Computed values

amorphous SiO2 with 4.1 OH per nm², reaction O-H* + CoCp2 → O-Co(C5H5)* + CpH (CoCp2 = bis(cyclopentadienyl)cobalt) at a full inhibitor layer of (dimethylamino)trimethylsilane (bound by SiMe3(NMe2) + H* → SiC3H9* + C2H7N; 2.8 per nm²), less one molecule per cell,, 1.45 nm² cell by HSE06-D3(BJ)//r2SCAN+rVV10 (remark: not checked against measurements; one patch of a glass that a learned potential made; the slab has a lower form) → ΔE‡ relative to the separated reactants 0.86 eV, activation barrier from the adsorbed state 1.63 eV, shift of the transition-state energy by the inhibitor, inhibited less uninhibited surface, each at its best site 0.72 eV, ΔE$_r$ for forming the adsorbed products from the non-interacting reactants 0.25 eV
gas-phase reaction ZrCl3(OiPr) → ZrHCl3 + Me2CO by transition-state theory on PBE0-D3(BJ) (remark: not checked against measurements; the saddle lies below the separated products; a structure keeps a stray imaginary mode) → log10 of the HPL rate constant k∞ in s⁻¹ at 200 °C -10.5, log10 of the HPL rate constant k∞ in s⁻¹ at 300 °C -5.4, log10 of the HPL rate constant k∞ in s⁻¹ at 400 °C -2.0
gas-phase dissociative electron attachment e⁻ + SbH2(SiMe3) → SbH2⁻ + SiMe3 by PBE0-D3(BJ)//ωB97X-D3(BJ) (remark: not checked against measurements) → thermodynamic threshold (T = 0 K) 1.29 eV
reaction Ru(acac)2(CO)2(g) + 19/3 O3(g) → Ru(s) + 6 CO2(g) + 6 CO(g) + 7 H2O(g), acac: acetylacetonate by r2SCAN+rVV10//rev-vdW-DF2 (remark: this method missed its lab check, putting depositions too far uphill) → ΔE$_{elec}$ of reaction -42.46 eV, reaction Gibbs energy at 200 °C with all gaseous species at partial pressures of 1 bar -50.93 eV, reaction Gibbs energy at 300 °C with all gaseous species at partial pressures of 1 bar -52.65 eV, reaction Gibbs energy at 400 °C with all gaseous species at partial pressures of 1 bar -54.33 eV